the aqueous cleavage of the Si-O bond of Si(OH)3-OH by water (1 further explicit water, in pure water, associative path) was studied in ωB97M-V/SMD//B3LYP-D4 (remark: this method missed its lab check), where its Gibbs energy of the reactant complex relative to the separated reactants (25 °C) equals 12.4 kJ/mol, its Gibbs energy of the first transition state relative to the separated reactants (Si-O forms, 25 °C) equals 64.3 kJ/mol, its Gibbs energy of the intermediate relative to the separated reactants (adduct, 25 °C) equals 60.4 kJ/mol, its Gibbs energy of the second transition state relative to the separated reactants (Si-O breaks and 2 H transfers, 25 °C) equals 106.5 kJ/mol and its Gibbs energy of the product complex relative to the separated reactants (25 °C) equals 12.7 kJ/mol.
Within ωB97M-V/SMD//B3LYP-D4, Si–O bond scission in Si(OSiH₃)F₂-OSiH₃, a molecular model of SiO₂, via acidic hydrolysis with H₃O⁺ in water (with 2 extra explicit water molecules and 1 M etchant, via an associative route) (remark: this method missed its lab check; probably too high, as the hydronium must stay beside the bond) is found to have a Gibbs energy of the reactant complex relative to the separated reactants (25 °C) of 34.8 kJ/mol, a Gibbs energy of the first transition state relative to the separated reactants (Si-O forms, 25 °C) of 76.7 kJ/mol, a Gibbs energy of the first intermediate relative to the separated reactants (adduct, 25 °C) of 72.3 kJ/mol, a Gibbs energy of the second transition state relative to the separated reactants (H transfer, 25 °C) of 76.7 kJ/mol, a Gibbs energy of the second intermediate relative to the separated reactants (adduct, 25 °C) of 76.5 kJ/mol and a Gibbs energy of the third intermediate relative to the separated reactants (adduct, 25 °C) of 80.6 kJ/mol.
the aqueous cleavage of the Si-O bond of Si(OH)3-OGa(OH)2(H2O) (a cluster model of a silicate of Ga) by HF (3 further explicit waters, etchant at 1 mol/L, associative path) was studied in ωB97M-V/C-PCM//B3LYP-D4 (remark: this method missed its lab check; includes the metal's uptake of water; the metal may hold too few waters; forms with a further bridge, which can be much lower, were left out), where its Gibbs energy of the reactant complex relative to the separated reactants (25 °C) equals -14.8 kJ/mol.
the aqueous cleavage of the Si-Ge bond of Si(OH)3-Ge(SiH3)3 (a cluster model of SiGe) by water (3 further explicit waters, in pure water, associative path) was studied in r2SCAN-D4/SMD//B3LYP-D4 (remark: this method missed its lab check), where its Gibbs energy of the reactant complex relative to the separated reactants (25 °C) equals -0.8 kJ/mol, its Gibbs energy of the first intermediate relative to the separated reactants (adduct, 25 °C) equals 54.3 kJ/mol, its Gibbs energy of the second transition state relative to the separated reactants (Si-Ge breaks and H transfer, 25 °C) equals 48.2 kJ/mol, its Gibbs energy of the second intermediate relative to the separated reactants (with the bond broken and a new group on the center, 25 °C) equals 18.8 kJ/mol and its Gibbs energy of the product complex relative to the separated reactants (25 °C) equals -67.5 kJ/mol.
Within PBE0-D3(BJ)/SMD//B3LYP-D4, the aqueous cleavage of the Si-O bond of Si(OSi(OH)3)F2-OSi(OH)3 (a cluster model of SiO2) by water (helped by H3PO4) (3 further explicit waters, etchant at 1 mol/L, associative path) (remark: this method missed its lab check) is found to have a Gibbs energy of the reactant complex relative to the separated reactants (25 °C) of -12.9 kJ/mol, a Gibbs energy of the first transition state relative to the separated reactants (Si-O forms, 25 °C) of 31.3 kJ/mol, a Gibbs energy of the first intermediate relative to the separated reactants (adduct, 25 °C) of 26.9 kJ/mol, a Gibbs energy of the second transition state relative to the separated reactants (H transfer, 25 °C) of 43.3 kJ/mol, a Gibbs energy of the second intermediate relative to the separated reactants (adduct, 25 °C) of 32.3 kJ/mol and a Gibbs energy of the third intermediate relative to the separated reactants (adduct, 25 °C) of 35.1 kJ/mol.
Within LC-ωPBE-D3(BJ)/SMD//B3LYP-D4, the aqueous oxidation of the Si-Si bond of SiH(OH)-Si on an edge of a ten-atom cage cut from silicon and capped with H, as on a (100) face (a cluster model of silicon) by ClO⁻ (3 further explicit waters, etchant at 1 mol/L, multistep oxidation) (remark: this method missed its lab check) is found to have a Gibbs energy of the reactant complex relative to the separated reactants (25 °C) of 17.0 kJ/mol, a Gibbs energy of the first transition state relative to the separated reactants (Si-O forms, 25 °C) of 47.5 kJ/mol, a Gibbs energy of the intermediate relative to the separated reactants (adduct, 25 °C) of 29.3 kJ/mol, a Gibbs energy of the second transition state relative to the separated reactants (Si-O forms, Si-Si breaks and O-Cl breaks, 25 °C) of 58.3 kJ/mol and a Gibbs energy of the product complex relative to the separated reactants (25 °C) of -450.0 kJ/mol.
Si-H bond scission in SiH₃-H by HF₂⁻ with NH₄⁺ in water (explicit solvation by 3 extra waters, 1 molar etchant in preassociated form, associative channel) was studied in LC-ωPBE-D3(BJ)/SMD//B3LYP-D4 (remark: this method missed its lab check), where its Gibbs energy of the reactant complex relative to the separated reactants (25 °C) equals 23.8 kJ/mol, its Gibbs energy of the first transition state relative to the separated reactants (Si-F forms and 2 H transfers, 25 °C) equals 70.0 kJ/mol, its Gibbs energy of the intermediate relative to the separated reactants (adduct, 25 °C) equals 65.1 kJ/mol, its Gibbs energy of the second transition state relative to the separated reactants (Si-H breaks and H transfer, 25 °C) equals 73.8 kJ/mol and its Gibbs energy of the product complex relative to the separated reactants (25 °C) equals -52.4 kJ/mol.
Within r2SCAN-D4/SMD//B3LYP-D4, the aqueous cleavage of the Sc-N bond of ScCl₂(H₂O)-NHSc(OH)₂(H₂O) (a cluster model of ScN) by H₂O₂ (keeping its O-O bond) (3 additional explicit waters, etchant concentration 1 mol/L, via initial coordination of the entering group to the metal) (remark: this method missed its lab check; includes the metal's uptake of water; the metal may hold too few waters; forms with a further bridge, which can be much lower, were left out) is found to have a Gibbs energy of the reactant complex relative to the separated reactants (25 °C) of -83.9 kJ/mol, a Gibbs energy of the first transition state relative to the separated reactants (Sc-O forms, 25 °C) of -69.7 kJ/mol, a Gibbs energy of the first intermediate relative to the separated reactants (with the bond whole and a new group other than water on the metal, 25 °C) of -99.5 kJ/mol, a Gibbs energy of the second intermediate relative to the separated reactants (with the bond whole and a new group other than water on the metal, 25 °C) of -110.0 kJ/mol and a Gibbs energy of the product complex relative to the separated reactants (25 °C) of -184.5 kJ/mol.